DFT results

the reaction Ni(CH2CHCH2)2* → Ni(CH2CHCH2)(CH2CHCH)* + H* on Al/Ni-terminated NiAl(110) precovered with 2.1 CH2CHCH2 per nm², 0.94 nm² cell
functional: r2SCAN+rVV10//rev-vdW-DF2
remark: the same calculation in rev-vdW-DF2 missed its lab check on clean surfaces' barriers
activation barrier from the adsorbed reactant: 0.80 eV

the reaction HCOOH* → HCO* + OH* on Rh(111) precovered with 1.3 (Cp) per nm², 1.57 nm² cell
functional: r2SCAN+rVV10//rev-vdW-DF2
remark: the same calculation in rev-vdW-DF2 missed its lab check on clean surfaces' barriers; the slab's lower magnetic state isn't used
activation barrier from the adsorbed reactant: 0.20 eV
reverse activation barrier from the separately adsorbed products: 0.54 eV